Si2Se(001) surface (Cmcm) | r²SCAN (remark: perhaps lowered by a distortion) | surface energy: 0.88 J/m2
trivanadium heptoxide (V3O7) (I4/mmm), (110) face | r²SCAN | surface energy: 0.37 J/m2
Y3CSe2(01-12) surface (P-3m1) | r²SCAN+rVV10 | surface energy: 0.89 J/m2
SrCu4Si3(210) surface (P4/mmm) | r²SCAN | surface energy: 1.04 J/m2
Y4NiS3(121) surface (P2/c), spin-unpolarized | r²SCAN | surface energy: 0.82 J/m2
Pt3ZnB (R-3m), (01-18) surface | r²SCAN | surface energy: 1.48 J/m2
Ca3Zr2O7(001) surface (Cmcm) | r²SCAN | surface energy: 1.16 J/m2
Rb2Te2(10-12) surface (P-62m) | r²SCAN+rVV10 | surface energy: 0.31 J/m2
Tc5Si(101) surface (C2/m) | r²SCAN | surface energy: 2.42 J/m2
TiNb4Mo3 (P4/mmm), (112) surface | r²SCAN | surface energy: 2.63 J/m2
Cd3TeSe2 (P3m1), (10-10) surface | r²SCAN+rVV10 | surface energy: 0.37 J/m2
Sr3SiO5 (I4/mcm), (100) surface | r²SCAN | surface energy: 1.13 J/m2
β-silver aluminate(100) surface | r²SCAN | surface energy: 1.28 J/m2
Bi3Te2Se2(10-1) surface (C2/m) | r²SCAN+rVV10 | surface energy: 0.27 J/m2
Li2GeSe3(110) surface (Cmc21) | r²SCAN | surface energy: 0.32 J/m2
Nd2IrAg(100) surface (P21/m) | r²SCAN | surface energy: 0.84 J/m2
Sc3TaN4(10-10) surface (P63/mmc) | r²SCAN | surface energy: 2.03 J/m2
RbLuMgS3(010) surface (Cmcm) | r²SCAN | surface energy: 0.26 J/m2
CaBiTaO5(10-1) surface (P21/c) | r²SCAN | surface energy: 0.82 J/m2
Ca3PbSe4(101) surface (Pmmm) | r²SCAN | surface energy: 0.52 J/m2
triclinic perovskite bismuth nickelate(001) surface | r²SCAN+U (remark: may be polar) | surface energy: 0.90 J/m2
BaAu2SiSe4(010) surface (I222) | r²SCAN+rVV10 | surface energy: 0.29 J/m2
KBaBO3(110) surface (C2/m) | r²SCAN | surface energy: 0.49 J/m2
ThMnCo4(11-21) surface (P-6m2) | r²SCAN | surface energy: 1.91 J/m2